First-principles data

TASK gives O on C's site near the interface of nitrided SiO2 on the polar faces of 4H-SiC (6.8 Å into the 4H-SiC from interface 1, the Si face, (0001), of 4H-SiC against nitrided SiO2) (remark: one site in one model; the same calculation in HSE06 missed its lab check) a thermodynamic charge-state transition energy (+2/+1) measured from the valence band top of 4H-SiC of 1.86 eV and a thermodynamic charge-state transition energy (+1/0) measured from the valence band top of 4H-SiC of 2.03 eV.